DFT results

Formula, Symmetry, Functional, Remark, Formation energy [eV per atom]
TiSHI, R3m, RPA@r2SCAN, -, -0.9
tetragonal GaBSi4As2, "I-4, tetragonal", DFT-HSE06, doubtful: it includes the strain energy of another functional's geometry, 0.0
tetragonal V3CrC4, "P4/mmm, tetragonal", mBEEF, -, -0.3
LiScRhSb, F-43m, BLYP, -, -0.8
monoclinic RbCrS2, "C2/c, monoclinic", DFT-PBEsol, -, -0.9
C2H8Cl2N4S2Zn, P-1, MACE-MPA-0+D3(BJ) (machine-learned potential), -, -0.6
monoclinic SrCd2Br6, "C2/m, monoclinic", vdW-DF3-opt1, doubtful: it includes the strain energy of another functional's geometry, -1.5
hexagonal GdHgGa, "P63/mmc, hexagonal", SevenNet-l3i5 (machine-learned potential), -, -0.5
LiScTiCoCu2Al3, Pm, DFT-PBEsol, -, -0.3
tetragonal CaGeTe2, "P4/mmm, tetragonal", RPA@r2SCAN, -, -0.9
tetragonal Nb4Fe2NiPtSn4, "I-4, tetragonal", DFT-HSE06, -, -0.2
Co6Li2CdSi3, Cmmm, PET-OMat-S (machine-learned potential), -, -0.2
Mg2Cd2S3Se, C2, PET-OMat-S (machine-learned potential), -, -1.0
monoclinic ZrWV2C4, "C2/m, monoclinic", RPA@r2SCAN, -, -0.4
Cs3Cl2Br, P-3m1, DFT-PBEsol, -, -2.0
trigonal LaLiCdAs2, "P3m1, trigonal", PET-OMAD-S (machine-learned potential), -, -0.9